Simulation summary

Within HSE06+BSE, tetragonal SrMg<sub>2</sub>Sb<sub>2</sub> in No. 139 (cell parameters taken from SrMg<sub>2</sub>Bi<sub>2</sub>) is found to have a median of the optical transition energies of 3.002 eV. HfZr2TiO8 in P-42m was studied in DFT-PBEsol (remark: without LO-TO splitting), where its top zone-centre optical mode equals 727 cm⁻¹.